DFT results

- freestanding (-101)-oriented monoclinic Hf0.5Zr0.5O2 (P21/c) thin film with a thickness of 8 cation layers, Hf and Zr in alternate planes, with 3 HCl taken up on each face per 35 Å² cell: r²SCAN+rVV10 (remark: not checked against measurements) surface energy (mean of both faces, relative to the crystal and free HCl at 0 K) -0.26 J/m², energy with respect to the bulk monoclinic (P21/c) phase and isolated HCl at 0 K -70.4 meV per cation, binding energy per adsorbed HCl relative to the pristine film (negative for favorable binding) -1.446 eV
- anatase TiO2 (101) (bulk I41/amd, free-standing slab, 4 cation layers), 2×1 cell, with 2 × (O replaced by NH) on each face per 39 Å² cell: PBEsol on r²SCAN+rVV10 geometries (remark: not checked against measurements) surface energy (mean of both faces, relative to the crystal and free NH3 and H2O at 0 K) 1.29 J/m², total-energy change per substitution of NH for O on the bare film, with uptake of NH3 and release of H2O (negative when energetically favoured) 0.857 eV
- unsupported (101) nanosheet comprising 8 cationic layers of orthorhombic Pca21-HfO2, polar axis c, with 1 × (F⁻ added on the positive face and H⁺ added on the negative face) per 36 Å² cell: r²SCAN+rVV10 (remark: not checked against measurements) surface energy (mean of both faces, relative to the crystal and free HF at 0 K) 1.46 J/m², energy with respect to the bulk monoclinic (P21/c) phase and isolated HF at 0 K 458.0 meV per cation, ΔE_bulk of the parent phase relative to the m-phase (P21/c) 44.8 meV per cation, energy of reaction of the pristine film with HF, per charge pair formed on its faces (negative if exothermic) -4.154 eV
- a free-standing (110) film of 10 cation layers cut from monoclinic (P21/c) ZrO2, bare: one-shot HSE06 on r²SCAN+rVV10 orbitals and geometries (remark: not checked against measurements) surface energy (mean of both faces) 1.38 J/m², relative energy ΔE referenced to monoclinic P21/c bulk 330.7 meV per cation